Calculated properties

## TaNb₂N₃ in P6̄m2, neutral Ta vacancy (V_{Ta}), 24-atom cell, from the pure elements
optB88-vdW results
remark: doubtful: it includes the strain energy of another functional's geometry
formation enthalpy: 3.85 eV

## Al₇As₄Sb₃ in R3m, neutral As antisite on the Sb site (As_{Sb}) (site 3 of 3), 42-atom cell, from the pure elements
MACE-MPA-0 (machine-learned potential) results
formation enthalpy: -0.73 eV